First-principles data

solid Mg(C9H15BN)2 (C9H15BN has SMILES CC1=CB(N(C)C)C=C(C)[CH-]1), molecular crystal, sp. gr. P21/c, Z(primitive) = 2 by rev-vdW-DF2 → average Mg-B bond distance 2.455 Å, average Mg-C bond distance 2.391 Å, smallest intermolecular N–H separation 2.66 Å, closest intermolecular H···H contact 2.21 Å, smallest intermolecular C–H separation 2.88 Å
free-standing fluorite (Fm-3m) CeO2(111) slab with 6 cation layers, 2 Gd_Ce and 1 V_O in a bare 1×2 cell of 102 Å², dopants in the first subsurface cation layer by r²SCAN+rVV10 (remark: not checked against measurements; the k-mesh can miss a band edge; 4f levels left out) → ionization energy of the surface near the dopants 6.20 eV, ionization energy at the surface far from the dopants 6.63 eV, electron affinity (E_vac − EC), near-dopant face 4.22 eV, electron affinity of the far surface 4.65 eV, calculated band gap Eg (counting any surface states) 2.0 eV
Bi atom occupying an Ru site in amorphous Ru70Ta30, arithmetic mean over sites by PBEsol on r²SCAN geometries (remark: the same calculation in r2SCAN missed its lab check; a learned potential made the glass; only 1 site gave a value; sites were chosen for an easy hop of the host's atom) → ΔEa vs Ru self-diffusion, vacancy hop (barrier difference − binding) -1.06 eV
4H-SiC (space group P63mc), S on C's site next to vanadium (V, which isn't a vacancy) on Si's site, 4H polytype, charge 0, spin 3/2, on the quasi-cubic site of C and the quasi-cubic site of Si, about Cs symmetry, nucleus: V with 4 C at 2.02 to 2.49 Å and 1 S at 2.30 Å, part of the defect and with the most spin by PBEsol on HSE06 geometries → Voronoi atomic spin population ρ 1.883 electrons
monoclinic HfO2 (space group P21/c), La on Hf's site next to W on Hf's site, charge +2, spin 1/2, about C1 symmetry, nucleus: La with 7 O at 2.30 to 2.42 Å, part of the defect, 4.38 Å from the atom with the most spin by DD-PBE0 on HSE06 geometries (remark: the isotropic part lacks core polarization) → ¹³⁹La isotropic hyperfine coupling constant 111 MHz, anisotropic HF constant b of ¹³⁹La (defined by A∥ = a + 2b) 36.2 MHz
Cl_i in low-density a-InGaZnO4 (ρ = 4.75 g/cm³), site where it relaxes to chloride at q = -1, with a Cl–In bond of 2.60 Å and a Cl–Zn bond of 2.71 Å, Fermi level at the CBM, referenced to ½Cl2 by DD-PBE0 (remark: a learned potential made the glass; not checked against measurements; one site in one model) → energy of formation for charge state -1 -2.16 eV
amorphous InGaZnO_x (In/Ga/Zn molar ratio 1/4/1), O atom (bonded to 2 In and 1 Ga at 1.83 to 2.14 Å), defect-free quenched configuration #7 by LAK on r²SCAN geometries (remark: such values missed their lab check; a learned potential made the glass) → C_Q(¹⁷O) 5.05 MHz
amorphous InGaZnO_x (In/Ga/Zn molar ratio 1/2/1), O atom (bonded to 1 In, 1 Ga and 1 Zn; 3.05 Å from the defect) at an O vacancy (charge +2; the missing O was bonded to 1 In, 1 Ga and 1 Zn; nearest metals Zn at 2.4 Å, Ga at 2.8 Å, In at 2.9 Å, Ga at 3.1 Å and Ga at 3.2 Å) by LAK on r²SCAN geometries (remark: such values missed their lab check; a learned potential made the glass) → C_Q(¹⁷O) 5.47 MHz
β-Si3N4, (Hf_Si–V_N) defect complex, 3-coordinate N site, mean N–Si bond length 1.73 Å, spin-only moments 0 μB (charge +3) and 1 μB (charge +2), charge +2 in a higher-lying local minimum by DD-r²SCAN (remark: one charge is never the lowest (negative U); one vibration describes it poorly; such values missed their lab check) → SHR in charge state +3, from the geometry of charge state +2 48, effective mode energy in charge state +3, one-dimensional +3/+2 configuration coordinate 28 meV, SHR in charge state +2, from the geometry of charge state +3 39, effective mode energy in charge state +2, one-dimensional +3/+2 configuration coordinate 42 meV, emission linewidth at 0 K for electron capture by the +3 charge state 0.50 eV
GaAs (space group F-43m), interstitial O at the Ga core of the 90° Shockley partial, Burgers vector 1/6⟨112⟩, line along ⟨110⟩, glide plane (111), core structure: glide set, with the double-period reconstruction, one defect per 16.0 Å of line by HSE06 on r²SCAN geometries (remark: the same calculation in r2SCAN missed its lab check in Si; includes the potential of a charged line, which depends on the cell) → defect–dislocation binding energy at midgap EF, q = +2 at the core and q = 0 in the bulk, positive for attraction 1.55 eV
α-cristobalite SiO2(101) with 4.9 single silanols per nm², reaction O-SiH3* + MeOH → O-SiH2(OMe)* + H2 (co-reactant's ligand exchange; following O-H* + SiH3(NiPr2) → O-SiH3* + HNiPr2; the grafted Si is bonded to one O of the surface), 1.63 nm² cell by r²SCAN+rVV10 → post-reaction bond distance R(Si-O) of the newly formed bond 1.65 Å, post-reaction bond distance R(H-O) of the newly formed bond 0.99 Å
(2×1)-reconstructed Si(100) surface with each dimer atom capped by one Br, C atom (in C2H6In; bonded to 3 H and In; one of 2 alike) of reacted InMe3 (split into C2H6BrIn (with Br from the slab, with no bond to the surface) and CH3 (on Si)), areal coverage of 0.85 per square nanometer by PBEsol ΔSCF on r²SCAN+rVV10 geometries (remark: its lab check passed, but had no case like this; other products may be lower) → BE(C 1s) relative to E_vac of the surface prior to adsorption (single-line experimental calibration) 288.61 eV
antipolar orthorhombic (Pbca) ZrO2 with La on 12.5% of the cation sites and Mo on 6.25% of the cation sites, stress-free, one quasi-random Zr26La4Mo2O64 cell by LDA (remark: not checked against measurements) → calculated band gap Eg (counting any defect levels) 1.8 eV
rutile SnO2, point defect Cu_i, +2 charge state with 1 unpaired e⁻ by PBEsol (partly with r²SCAN force constants) + T-matrix (remark: not checked against measurements; the defect's scattering is probably a little low; a charged defect's resonance can depend on the cell's size; leaves out scattering by the defect's spin or reorientation) → lowest resonance frequency in phonon scattering from the phase shifts, including broad resonances 2.2 THz
HCl + Al(OH)2(PH2)(H2O) → PH3 + AlCl(OH)2(H2O) (in water), in pure water, 1 M undissociated molecules, continuum solvation only by PBE0-D3(BJ)/SMD//B3LYP-D4 (remark: checked against only a few measurements) → reaction free energy at 25 °C -122.4 kJ mol⁻¹
Zr (space group P63/mmc), cleavage on the (11-20) plane, cleaved between atomic layers spaced 1.62 Å apart by RPBE on rescaled r²SCAN geometries (remark: not checked against measurements; may be of another magnetic state) → ideal work of separation to form two surfaces relaxed with (1×1) periodicity 3.09 J/m^2, unrelaxed cleavage energy (total for both faces) 3.31 J/m^2, ideal cleavage strength (rigid separation, estimated at the opening where the r2SCAN stress peaks) 15.3 GPa
sphalerite-structure GaN:(Sr,Hf) with 16.7 at.% Sr and 16.7 at.% Hf relative to all cations, fully relaxed, single Ga32Sr8Hf8N48 SQS by r²SCAN+rVV10 → volume per cation site 26.44 Å3
gaseous Mn(iPr-amd)2⁺, quintet, cation of: bis(N,N'-diisopropylacetamidinato)manganese by ωB97X-D3(BJ) → shortest center-to-ligand Mn-N distance 1.943 Å, maximum centre-to-ligand Mn–N distance 1.966 Å, smallest angle subtended at manganese by two bonded nitrogen atoms 68 degrees, maximum N-Mn-N angle 166 degrees
reaction Ir(EtCp)(chd)* + O* → Ir(cyclo[CH2CHCHCHCHCH])(EtCp)* + OH* on Ir(211) precovered with 7.7 O per nm², 1.82 nm² cell, chd: 1,3-cyclohexadiene by RPBE//rev-vdW-DF2 (remark: the clean surface's cell may differ in width; it binds differently on the clean surface) → ΔETS relative to the clean surface (gas-phase reference for both) 4.14 eV
amorphous In-Ga oxide (In:Ga = 1:2), O atom (bonded to 1 In and 2 Ga; 2.62 Å from the defect) at an O vacancy (charge 0; the missing O was bonded to 3 Ga; nearest metals Ga at 1.5 Å, Ga at 1.5 Å, Ga at 2.4 Å, Ga at 3.0 Å and Ga at 3.0 Å) by LAK on r²SCAN geometries (remark: such values missed their lab check; a learned potential made the glass) → C_Q(¹⁷O) 4.29 MHz
aqueous Si-O bond scission in Si(NH2)2(OH)-OSiH3, a silicon oxynitride cluster, by HF in the presence of H3PO4, associative route in 1 M pre-associated etchant with 3 extra explicit solvent waters by PBE0-D3(BJ)/SMD//B3LYP-D4 (remark: this method missed its lab check; probably overstates the barrier, as another protonated group would leave first) → Gibbs energy of activation at 25 °C taken as the largest increase from the reactants or any preceding minimum on or off the reaction path 64.6 kJ mol⁻¹, log₁₀(k_TST/s⁻¹) per bond (25 °C, [preassociated etchant] = 1 M) 1.5
amorphous indium-zinc oxide (1:3 In:Zn), O atom (bonded to 4 Zn; 3.02 Å from the defect) at an O vacancy (charge 0; the missing O was bonded to 2 In and 1 Zn; nearest metals In at 2.0 Å, In at 2.1 Å, Zn at 2.6 Å, Zn at 2.8 Å and Zn at 3.4 Å) by r2SCAN (remark: not checked against measurements; a learned potential made the glass; it may ionize in a larger cell; with the core hole its sign may differ) → O 1s BE shift (initial state only) vs. mean O BE of the defect-free film -0.05 eV, ΔEB(O 1s, initial state) with respect to the same site in the defect-free cell 0.10 eV
ordered Hf0.5Zr0.5O2 (space group Pc), (W_Hf–H_i) defect complex, polar orthorhombic phase, Hf and Zr in alternate (001) planes, charge +1, spin 1, about C1 symmetry, nucleus: Hf with 7 O at 2.04 to 2.24 Å, 3.42 Å from the atom with the most spin by PBEsol on HSE06 geometries → Voronoi atomic spin population ρ 0.007 electrons
alpha-Al2O3 (space group R-3c), C on Al's site next to Y on Al's site, charge +2, spin 1/2, about C1 symmetry, nucleus: Al with 5 O at 1.80 to 1.95 Å, 1.85 Å from the atom with the most spin by HSE06 (remark: the isotropic part lacks core polarization) → aluminum-27 A-tensor principal value closest to zero -15.1 MHz, principal ²⁷Al hyperfine coupling of second-largest magnitude -17.6 MHz, largest-magnitude principal value of the ²⁷Al hyperfine tensor -18.0 MHz